When In2Ta2NbS6 in #155 is calculated with r2SCAN+rVV10, the rigidity modulus is 31 GPa and the E-modulus is 74 GPa.
We ran HSE06 on Cs2UO4 in I4/mmm and found that its calculated bandgap is 3.67 eV.
We ran r²SCAN on the (11-20) surface of YZr4Ru5 in R-3m and found that its workfunction is 4.00 eV.
When AgMg2InSe4 in #8 is calculated with G0W0 from r2SCAN (with r2SCAN's spin-orbit coupling added), the calculated direct bandgap Eg,dir (G0W0 with SOC) is 1.40 eV and the calculated energy difference between the lowest direct and fundamental quasiparticle gaps (G₀W₀ including spin–orbit coupling) is 0.00 eV.
When K3Ag(ClO4)4 in #6 (spin polarization neglected) is calculated with HSE06, the E_form is -0.46 eV/atom.
When In4Se3 in Pnnm (no spin) is calculated with r2SCAN+rVV10, the E_form is -0.55 eV/atom.
We ran r²SCAN on Hf2Co2Zn in Immm (remark: the magnetic order is undecided) and found that its net magnetic moment μ is 0.00 μB per atom.
When K2HfTe3 in #11 is calculated with r2SCAN+rVV10, the E_form is -1.17 eV/atom.
When tetragonal YNbO4 in I41/a (no spin) is calculated with HSE06, the calculated lowest direct bandgap is 5.74 eV and the crystallographic density Dx is 5.53 g cm⁻³. Measurements on YNbO4 (C2/c) find an optical gap of 4.4 eV (luminescence excitation spectrum). Measurements on YNbO4 (fergusonite, tetragonal, I41/a) find a density of 5.7 g/cm³ (natural mineral).
When In24V7SbO56 in Fmm2 is calculated with r²SCAN, the crystallographic density Dx is 6.47 g cm⁻³, the energy above the convex hull of competing phases is 70 meV/atom and the cohesive energy is 4.84 eV/atom.
When CdZn4Se4S in #44 is calculated with G0W0 from r2SCAN (with r2SCAN's spin-orbit coupling added), the calculated direct bandgap Eg,dir (G0W0 with SOC) is 2.53 eV and the calculated energy difference between the lowest direct and fundamental quasiparticle gaps (G₀W₀ including spin–orbit coupling) is 0.00 eV.
We ran HSE06 on La4PtTe3 in #65 and found that its E_form is -1.66 eV/atom.
We ran r2SCAN+rVV10 on AgW2SbO8 in #12 and found that its CB to CB+1 separation ΔE at the CBM k-point is 0.28 eV, its minimum splitting between the top two valence bands near the VBM is 0.27 eV, its minimum eigenvalue of the hole effective-mass tensor is 0.94 mₑ, its hole effective mass in the heaviest direction is 3.71 mₑ, its energy separation between the VBM and the opposite-spin valence band edge is 0.00 eV and its energy separation to the next band at the valence band maximum is 0.34 eV.
We ran r²SCAN on Hf15RuGe16 in #8 and found that its bulk modulus K is 132 GPa.
We ran HSE06 on Mg4HgSe5 in #119 and found that its calculated lowest direct bandgap is 2.35 eV.
We ran r²SCAN on Ti2GaGe2Si in #51 (spin polarization neglected) and found that its E_form is -0.46 eV/atom.
We ran r²SCAN on SrZr(BO3)2 in R-3 and found that its V/N is 12.2 Å3/atom.
When BaInAlSe4 in P4/nbm is calculated with r2SCAN+rVV10, the minimum eigenvalue of the hole effective-mass tensor is 1.01 mₑ, the hole effective mass in the heaviest direction is 1.36 mₑ, the energy separation between the VBM and the opposite-spin valence band edge is 0.00 eV and the energy separation to the next band at the valence band maximum is 0.00 eV.
When La3Cu28SiO48 in #1 is calculated with r2SCAN+U, the rigidity modulus is 85 GPa and the E-modulus is 220 GPa.
We ran HSE06 on CaV2O6 in Pbcn and found that its calculated lowest direct bandgap is 3.88 eV.
We ran r2SCAN+rVV10 on the (121) surface plane of AgGaSnSe4 in #82 and found that its surface energy γ is 0.56 J/m2.
We ran r²SCAN on Pr2InGe2 in #127 and found that its crystallographic density Dx is 7.09 g cm⁻³, its energy above the convex hull of competing phases is -27 meV/atom and its DOS at the Fermi level is 0.41 per eV per atom.
We ran HSE06 on zinc tantalate in #60 and found that its calculated bandgap is 4.75 eV. When ZnTa2O6 (Pbcn) is measured, the band gap is 4.36 eV.
We ran r²SCAN on La8Ge5S in I-4 and found that its elongation of the equilibrium crystal shape is 1.01, its equilibrium morphology flatness is 1, its surface energy weighted by Wulff facet area fractions is 0.89 J/m2, its formation energy of a 5-nanometer particle is -0.926 eV/atom and its Wadell sphericity of the Wulff polyhedron is 0.97.
When hydrogen in an interstitial position (H(i)) in Hg2Ge2AsP3 in #5 is calculated with a hydrogen-like model (on r2SCAN's band mass) (remark: a hydrogen-like estimate), the EC − ED is 0.00 eV and the deepest defect level measured from the nearest band edge is 0.00 eV.
We ran r2SCAN+rVV10 on Sr3SbP in #14 and found that its E_form is -1.23 eV/atom.
When HoHCl2 in #194 is calculated with the study of doping limits (r2SCAN+rVV10, against HSE06's band edges), the EC − EF at the n-type doping limit is 0.25 eV.
We ran r²SCAN on CaWN3 in #12 and found that its rigidity modulus is 43 GPa and its E-modulus is 116 GPa.
When Sc4GeTe4 in #166 is calculated with r²SCAN, the bulk modulus K is 28 GPa.
We ran r2SCAN+U on a neutral vacant oxygen site (Va(O)) in Mg2NiIrO6 in #146 and found that its net magnetic moment of the vacancy supercell relative to the pristine supercell is -2 μ_B.
When Y4Ga2O9 in #14 is calculated with r²SCAN, the E_form is -3.28 eV/atom.
When MnSeO3 in P21/c is calculated with r2SCAN+U, the rigidity modulus is 25 GPa and the E-modulus is 67 GPa.